Calculated properties

crystal, case, theory, remark, thermodynamically stable charge state across the entire band gap of Ge [e]
Ge_db + H (site back-bonded to three Ge) near the interface of a SiO2 film on a Ge(001) substrate, at a depth of 0.7 Å in the Ge from interface 1, HISS, one site in one model; shallow levels aren't counted; a lower structure may be missing, 0.00